Simulation summary

Calculations on a neutral missing B atom (VB) (site 4 of 8) in NiCo7B8 [Pm, No. 6] (32-atom cell) with PBEsol yield a mean outward relaxation of the nearest neighbours around the defect of -0.008 Å and a maximum change in position of a host atom of 0.094 Å. Calculations on BaFe4Sb12 [Im-3] with r2SCAN yield a density of states N(E) averaged over approximately EF ± 0.4 eV of 0.421 states/eV per atom, a spin polarization around the Fermi energy of -86.97 % and a maximum spin magnetic moment on a single atom of 0.836 Bohr magnetons. With PBEsol+DMFT, we obtain for WCrCN [P3m1, No. 156] a largest long-lived d-shell local moment in the paramagnetic state of 0.361 Bohr magnetons and a largest equal-time local magnetic moment of any d shell of 1.956 Bohr magnetons. Calculations on Co2Mn2SiGe [P-6m2, No. 187] with PBEsol yield a density of states N(E) averaged over approximately EF ± 0.2 eV of 0.788 states/eV per atom, a spin polarization around the Fermi energy of -16.57 % and a maximum spin magnetic moment on a single atom of 2.272 Bohr magnetons. With HSE03, we obtain for the (100) surface of CuAuCaGe2 [I-4m2, No. 119] (6.3 Å film) a WF of 4.07 eV. With r2SCAN, we obtain for Cd substituting for Cu (CdCu) in Cu2SiS3 [Cmc21, No. 36] (1 in 12) a total magnetization of the cell of 1 Bohr magnetons and a maximum spin magnetic moment on a single atom of 0.205 Bohr magnetons. Calculations on a neutral Mg vacancy (4-fold site) in Mg3CdSn2O8 [C2/m] (28-atom cell) with AM05 yield a calculated electronic gap between occupied and empty levels of 0.000 eV. Calculations on Al substituting for Ga (AlGa) in GaLa3 [P63/mmc, No. 194] (1 in 6) with WC yield a density of states N(E) averaged over approximately EF ± 0.4 eV of 1.110 states/eV per atom. Calculations on Al2GaInO6 [C2/c, No. 15] with r2SCAN yield an atomic volume of 11.6 Å³/atom. With PBEsol, we obtain for face-centered cubic Pt a density of states N(E) averaged over approximately EF ± 0.2 eV of 1.804 states/eV per atom and an average band velocity magnitude at EF of 4.254 10⁵ m/s. In the lab, Cu2ZnSiTe4 (I-42m) shows a band gap of 1.47 eV (stannite, 300 K, direct). Calculations on stannite Cu2ZnSiTe4 [I-42m] with HSE06 yield a calculated largest Eg near the Fermi energy of 1.134 eV and a calculated electronic gap between occupied and empty levels of 1.134 eV. With LDA, we obtain for a neutral Ti interstitial (Ti_{i}) in Ti4N3 [Cmmm, No. 65] (28-atom cell) a density of states N(E) averaged over approximately EF ± 0.4 eV of 0.495 states/eV per atom. With HSE06, we obtain for GaO [P41212, No. 92] a calculated bandgap of 4.86 eV. With PBEsol+DMFT, we obtain for K2NbCl6 [P-3m1] a largest long-lived d-shell local moment in the paramagnetic state of 0.909 Bohr magnetons and a largest equal-time local magnetic moment of any d shell of 1.602 Bohr magnetons. Calculations on the (110) surface of WZrBaN4 [P21/m, No. 11] (8.0 Å film) with HSE12s (remark: doubtful: the cells may differ in a second way, such as a distortion that only some of them made, so their differences needn't come from the stated change) yield a conduction band minimum below the vacuum level of 1.48 eV. Calculations on a neutral missing Ba atom (VBa) in Cu4BaAs2 [R-3m, No. 166] (28-atom cell, from the pure elements) with PBEsol yield an E_f of 2.67 eV. Calculations on the (001) surface of MoZr2Si6 [C222, No. 21] (20.0 Å film) with HSE06 (remark: doubtful: it includes the strain energy of another functional's geometry) yield a surface energy γ of 1.83 J m-2. With BEEF-vdW, we obtain for HgCdZnO3 [C2/m, No. 12] (remark: doubtful: the gap is so narrow that the bands may be inverted) a conduction-band effective mass of 0.23 m_0. Calculations on Sn4RhLa2 [Amm2, No. 38] with LDA yield a density of states N(E) averaged over approximately EF ± 0.2 eV of 0.529 states/eV per atom. With PBEsol, we obtain for Cu2MgSiSe4 [I-42m, No. 121] (remark: doubtful) a static dielectric constant of 10.7. Calculations on a (001) film of ScTiIr (about 8 Å thick (on the ordered crystal's own axes), with La for the outermost Sc) with PBEsol yield a net magnetic moment μ of 0.15 μ_B/atom. With PBEsol, we obtain for Bi substituting for Sn (BiSn) in SnTi2 [P63/mmc, No. 194] (1 in 12) a substitution energy E_sub of 0.91 eV. Calculations on the (010) surface of Zn2Ca3Si4 [C2/m, No. 12] (6.1 Å film) with r2SCAN (remark: doubtful: the cell's symmetry or starting geometry may have kept it from a lower structure) yield a surface energy γ of 1.11 J m-2. With DD-RSH-CAM, we obtain for a neutral missing P atom (VP) (site 1 of 3) in GaIn5P6 [C2, No. 5] (36-atom cell) a total magnetization of the cell of 1 Bohr magnetons and a maximum spin magnetic moment on a single atom of 0.062 Bohr magnetons. Calculations on the (100) surface of InGa3Al2P6 [C2] (11.7 Å film) with HSE06 yield a surface energy γ of 0.91 J m-2. With rVV10, we obtain for a sheet of Pd3V2S8 [P-3m1] (1 layer) a cleavage energy Ecl of 0.45 J m-2. Calculations on Co3Fe [P-3m1, No. 164] with PBEsol yield an aggregate shear-wave velocity VS of 3.769 km s⁻¹ and a Debye temperature (elastic) of 576.1 K. With PBEsol, we obtain for Hf substituting for Ti (HfTi) in Ti6N [C2/m, No. 12] (1 in 24) a density of states N(E) averaged over approximately EF ± 0.4 eV of 0.967 states/eV per atom. In the lab, CaO (Fm-3m) shows a band gap of 7.03 eV. With r2SCANh, we obtain for B1 CaO a calculated largest Eg near the Fermi energy of 5.081 eV and a calculated electronic gap between occupied and empty levels of 5.081 eV. Calculations on Zr substituting for V (next to 3 Ge and 7 Si) in V2Mo2Ge3Si5 [Amm2] (1 in 6) with r2SCAN yield a unit cell dimension a of 9.170 Å, a b-axis length of 4.580 Å, a lattice constant c of 7.988 Å, an average nearest-neighbor distance at the 10-coordinate dopant site of 2.716 Å and an atomic volume change ΔΩ/Ω0 of 2.379 %. With HSE06+D3, we obtain for a nanosheet of Sn2HfS3Se3 [R3, No. 146] (1 layer) (remark: doubtful) a conduction band minimum below the vacuum level of 5.41 eV. With HISS, we obtain for the (100) surface of Cd2Zn3S5 [C2] (13.2 Å film) a calculated lowest direct bandgap of 2.639 eV.